Computed values

Al0.75Sc0.25N (wurtzite), La content 16.7% of cation sites, (0001) layer biaxially strained by +2%, one quasi-random Al28Sc12La8N48 structure, one polar domain by GGA-PBEsol (remark: the same calculation in r2SCAN+rVV10 missed its lab check) → out-of-plane d33,f of a substrate-clamped film 17.28 pm/V
La-doped polar orthorhombic Hf0.5Zr0.5O2 (Pca2₁) with La on 12.5% of cation sites and charge-compensating vacancies on 3.12% of O sites, (001) film, 0% biaxial strain, Hf14Zr14La4O62 SQS cell, single domain, axis 1 = long axis, axis 3 ∥ P (fluorite reference) by LDA (remark: not checked against measurements; the polar phase is strongly distorted) → out-of-plane d33,f of a substrate-clamped film -1.86 pm/V
polar orthorhombic (Pca21) ZrO2 with Ba on 3.12% of the cation sites and compensating vacancies on 1.56% of the O sites, (001) film at +1% biaxial strain, one quasi-random Zr31BaO63 cell, single domain, axis 1 the long one and 3 along the polarization as counted from fluorite by GGA-PBEsol (remark: not checked against measurements) → out-of-plane d33,f of a substrate-clamped film -5.51 pm/V
polar orthorhombic (Pca21) ZrO2 with Sc on 6.25% of the cation sites and compensating vacancies on 1.56% of the O sites, (111) film at +1% biaxial strain, one quasi-random Zr30Sc2O63 cell, single domain, axis 1 the long one and 3 along the polarization as counted from fluorite by GGA-PBEsol (remark: not checked against measurements) → out-of-plane d33,f of a substrate-clamped film -0.35 pm/V